Computed values

formula  space group  method  theoretical energy band gap [eV]
Ba₄LaSbSe₄  I4/m  r2SCAN+rVV10  1.01
lithium copper fluoride Li₃CuF₆  Ia3̄  r2SCAN+U  2.53
Hf₂SbN₂  C2/m  DFT-HSE06  0.00
thorium cobalt silicide ThCo₂Si₂  I4/mmm  DFT-r2SCAN  0.00